The neutral point defect Ta(Nb) in NbTa4Ti2 in P-1, triclinic (35-atom cell, from the pure elements) was studied in BEEF-vdW (remark: doubtful: it includes the strain energy of another functional's geometry), where its defect formation enthalpy ΔH_f equals 0.07 eV.
Within PBEsol0, Mo4S4Se3Te in Cm is found to have a calculated width of the largest electronic gap close to E_F of 1.736 eV and a calculated HOMO-LUMO energy gap ΔE_HL of 1.736 eV.
Within LDA, Cr in Im-3m, cubic is found to have a DOS within ~0.2 eV of E_F of 0.730 states/eV per atom and a ⟨v_F⟩ of 5.250 10⁵ m/s.
The point defect Cd(Mg) (12-fold site) in CuMg2Sc in C2/m, monoclinic (1 in 16) was studied in LDA, where its DOS within ~0.4 eV of E_F equals 0.689 states/eV per atom.
The point defect Sb(Hg) in Cu2HgSe4Si in Pmn2_1, orthorhombic (1 in 4) was studied in vdW-DF3-opt2 (remark: doubtful: it includes the strain energy of another functional's geometry), where its energy of substitution equals 1.23 eV.
Within vdW-DF-cx, the (101) surface of SrNi4In2 in I4/mcm (8.3 Å film) (remark: doubtful: it includes the strain energy of another functional's geometry) is found to have a surface energy σ of 1.55 J m-2.
Within LDA, Ba2O4PbPd in I4/mmm, tetragonal is found to have a spectral reflectance at 589 nm of 40.97 %, an optical constant n at 589 nm of 3.560, an extinction coefficient at 589 nm of 1.825, an optical constant n at 193 nm of 1.823 and an extinction coefficient at 193 nm of 0.944.
Within HSE06, the (010) surface of ScPdAu4 in C2/m (8.6 Å film) is found to have a calculated electronic band gap of 0.00 eV.
Within HSE06, the point defect Au(Pt) in Ca2PtSi in R3m, rhombohedral (1 in 7) is found to have a DOS within ~0.4 eV of E_F of 0.501 states/eV per atom.
Within PBEsol+SOC, Al7Co3Cu4 in P4/mmm, tetragonal (remark: doubtful) is found to have a DOS within ~0.4 eV of E_F of 0.386 states/eV per atom, a largest local magnetic moment (spin contribution) of 0.512 μB and a largest orbital moment magnitude on any atom of 0.022 μB.
Within PBEsol, the neutral point defect v(Mo) in Mo2Ta3 in R-3m, rhombohedral (35-atom cell, Ta-rich) is found to have a defect formation enthalpy ΔH_f of 3.16 eV.
The point defect Sb(S) (site 1 of 2) in CuS2Y in P2_12_12_1, orthorhombic (1 in 16) was studied in PBEsol (remark: doubtful), where its M_tot per cell equals 0.315 μB and its largest local magnetic moment (spin contribution) equals 0.054 μB.